Calculated properties

We ran mBJ on chalcopyrite copper indium disulfide and found that its calculated TB-mBJ direct–fundamental bandgap difference ΔE_g is 0.00 eV. When orthorhombic cesium lead tribromide is calculated with mBJ, the calculated TB-mBJ direct–fundamental bandgap difference ΔE_g is 0.10 eV. When Cs2 Ni1 Sb2 (Cmcm, No. 63) is calculated with mBJ, the calculated TB-mBJ direct–fundamental bandgap difference ΔE_g is 0.04 eV. When Hf3 Se5 Te1 (P31m, No. 157) is calculated with mBJ, the calculated TB-mBJ direct–fundamental bandgap difference ΔE_g is 0.69 eV. We ran mBJ on In2 N4 Sn1 Zn1 (Pm, No. 6) and found that its calculated TB-mBJ direct–fundamental bandgap difference ΔE_g is 0.00 eV. We ran mBJ on Ca1 La4 Sb4 Te1 (I4/mmm, No. 139) and found that its calculated TB-mBJ direct–fundamental bandgap difference ΔE_g is 0.02 eV. When silver(I) selenide (Pbcm, No. 57) is calculated with mBJ, the calculated TB-mBJ direct–fundamental bandgap difference ΔE_g is 0.33 eV. When half-Heusler TiPtSn is calculated with mBJ, the calculated TB-mBJ direct–fundamental bandgap difference ΔE_g is 0.61 eV. When Ce1 O4 Th1 (P4/nmm, No. 129) is calculated with mBJ, the calculated TB-mBJ direct–fundamental bandgap difference ΔE_g is 0.02 eV. We ran mBJ on KNaPdTe2 (Pmmn) and found that its calculated TB-mBJ direct–fundamental bandgap difference ΔE_g is 0.78 eV. We ran mBJ on Cs3NaPb4 (Cmcm) and found that its calculated TB-mBJ direct–fundamental bandgap difference ΔE_g is 0.24 eV. We ran mBJ on Cs1 Cu1 O1 (I4/mmm, No. 139) and found that its calculated TB-mBJ direct–fundamental bandgap difference ΔE_g is 0.00 eV. We ran mBJ on Ac2 As1 H1 O2 (Imm2, No. 44) and found that its calculated TB-mBJ direct–fundamental bandgap difference ΔE_g is 0.13 eV. We ran mBJ on ThPtSn (F-43m) and found that its calculated TB-mBJ direct–fundamental bandgap difference ΔE_g is 0.00 eV. We ran mBJ on As2 Au3 Cs3 (R-3m, No. 166) and found that its calculated TB-mBJ direct–fundamental bandgap difference ΔE_g is 0.05 eV. When Br1 I3 Nb1 (Cmc2_1, No. 36) is calculated with mBJ, the calculated TB-mBJ direct–fundamental bandgap difference ΔE_g is 0.00 eV.